DFT results

## Ru(0001)-p(2×2)-O (θ = 1/4, hcp sites), surface Ru atom (bonded to 9 Ru, and to O and C of the adsorbate; 1.2 Å below the adsorbate-free surface's top heavy atom; one of 3 alike) beside intact adsorbed tricarbonyl(1,3-cyclohexadiene)ruthenium, surface coverage 0.99 nm⁻²
PBEsol ΔSCF on r²SCAN+rVV10 geometries results
remark: its lab check passed, but had no case like this
Ru 3d5/2 core-level binding energy relative to EF (calibrated against one experimental peak): 279.85 eV
Ru 3d5/2 core-level shift with respect to the substrate line: -0.14 eV

## bare RuAl(110), surface Ru atom (bonded to H, 6 Al and 4 Ru; 0.1 Å above the adsorbate-free surface's top heavy atom) beside intact adsorbed Pt(MeCp)Me3, coverage 1.00 per nm²
RPBE ΔSCF on r²SCAN+rVV10 geometries results
remark: its lab check passed, but had no case like this; partly dissociated, with a bond stretched by over 18%; its calibration, in a metal, may not carry over; at best metastable, as a reacted form is lower
Ru 3d5/2 core-level binding energy relative to EF (calibrated against one experimental peak): 278.57 eV